Simulation summary

At the TM level, Pt7Cu2 (space group P-31m) shows an electronic density of states near the Fermi level (within about 0.4 eV) of 1.084 states/eV per atom.

According to EAM (force field), the (100) surface of TiFe2Co5 (space group I4/mmm) (3.9 Å film) has a surface energy of 1.88 J/m².

According to DFT (r2SCAN), Ga(Ge) (site 2 of 2) in SrGe3 (space group I4/mmm) (site fraction 1/24) has a unit cell dimension a of 7.722 angstrom, a length of lattice vector c of 12.16 angstrom and a ΔV/V (per-atom volumes) of 0.079 %.

At the WC level, scheelite-type CaMoO4 (space group I41/a) (remark: doubtful: it includes the strain energy of another functional's geometry) shows a formation energy of -2.59 eV/atom. Experiment gives it a formation enthalpy of -369.5 kcal/mol (298 K).

According to DFT (LDA), FeCo3Ni8 (space group P-31m) has an electronic density of states near the Fermi level (within about 0.4 eV) of 1.188 states/eV per atom, a spin polarisation in the vicinity of the Fermi level of -56.56 % and a maximum atom-resolved spin moment of 2.588 μB.

According to PET-OMat-S (machine-learned potential), the L10 PdCd(110) surface (10.6 Å thick layer) has a surface energy of 0.92 J/m².

According to DFT (r2SCAN), Ga(As) (site 2 of 3) in La2RuNi3As4 (space group C222) (site fraction 1/12) has a unit cell dimension a of 5.948 angstrom, a unit cell dimension b of 5.959 angstrom, a length of lattice vector c of 9.753 angstrom, an average nearest-neighbor distance at the 4-coordinate dopant site of 2.422 angstrom and a ΔV/V (per-atom volumes) of -0.316 %.

According to MS0, Cs2NbClI5 (space group I4mm) has an electronic density of states near the Fermi level (within about 0.4 eV) of 0.675 states/eV per atom.

At the r²SCAN+D3(BJ) level, a neutral Nb vacancy in NbWS3Se (space group Pm) (36-atom cell, from the pure elements) shows a defect formation energy of 6.92 eV.

At the hybrid DFT (HSE06) level, Fe substituting for Ga (site 2 of 2) in Ga2Al3BN6 (space group R3) (1 in 8) (remark: doubtful: it includes the strain energy of another functional's geometry) shows a substitution energy E_sub of 1.13 eV.

At the PET-MAD-S 1.6 (machine-learned potential) level, Hg2ZnSTe2 (space group P3m1) shows an elastic stiffness constant C44 of 13.33 GPa, a Poisson's ratio (Voigt–Reuss–Hill average) of 0.338, a polycrystalline longitudinal sound velocity of 3.099 km/s, a speed of sound (shear waves, polycrystal) of 1.531 km/s and an elastic Debye temperature θD of 165.0 K.

According to OFR2, Cu3AgO4 (space group Pmmm) has an electronic density of states near the Fermi level (within about 0.4 eV) of 0.528 states/eV per atom.

At the DFT (r2SCAN) level, S(Se) (3-fold site) in a sheet of Bi2Se2Te (25% S-doped) (remark: doubtful) shows an IP of 5.67 eV.

At the DFT-PBEsol level, a (001) film of Au3Ag4 (about 12 Å thick) shows a unit cell dimension a of 2.794 angstrom, a unit cell dimension b of 13.77 angstrom, an average nearest-neighbor distance of 2.760 angstrom and a thickness between the outermost atoms of 10.89 angstrom.

According to SevenNet-0 (machine-learned potential), Ag2In2S3Te (space group C2) has a GH of 11.05 GPa, a Hill Young's modulus EH of 30.53 GPa and a Poisson's ratio (Voigt–Reuss–Hill average) of 0.382.

At the mBEEF level, the (10-11) surface of Cr8Ru5 (space group R-3m) (7.9 Å film) shows an electron work function of 4.44 eV.

At the DD-r²SCANH level, Li(i)^{×} in FrOsF6 (space group R-3) (24-atom simulation cell) shows a calculated energy gap between occupied and unoccupied states of 2.341 eV, a total spin moment ms of the cell of 8 μB and a maximum atom-resolved spin moment of 1.849 μB.

At the r²SCAN+D3(BJ)+SOC level, Cd substituting for Au in YAu2 (space group I4/mmm) (1 in 18) shows an electronic density of states near the Fermi level (within about 0.4 eV) of 0.348 states/eV per atom.

At the r²SCAN+D3(BJ)-ATM level, La2ScInO6 (space group P21/c) (remark: doubtful) shows a direction-averaged hole mass mh (harmonic mean) of 1.336 m0.

According to evGW@r²SCAN, Cs2TiBr5I (space group I4mm) has a calculated widest DOS gap near the Fermi level EF of 4.510 eV and a calculated energy gap between occupied and unoccupied states of 4.510 eV.

At the DFT (r2SCAN) level, V4Cr4Mo (space group Cm) (remark: doubtful: the reference from which the result counts may be unsound) shows a formation energy of 0.04 eV/atom.

At the r²SCAN+SOC level, the B2 ThSb(110) surface (13.5 Å thick layer) (remark: doubtful: it includes the strain energy of another functional's geometry) shows a surface energy of 0.77 J/m².

At the HSE12+SOC level, ZrTiAg (space group I4mm) shows an electronic density of states near the Fermi level (within about 0.2 eV) of 0.321 states/eV per atom and a Fermi velocity averaged over the Fermi surface of 5.458 10⁵ m/s.

According to HISS, the arsenopyrite-type FeAsSe(010) surface (8.7 Å thick layer) has a calculated band-gap energy of 0.31 eV. In the lab, bulk FeAsSe (arsenopyrite type, P21/c) shows a band gap of 0.6 eV (ceramic, thermal gap, from data at 600-900 K, resistivity versus temperature).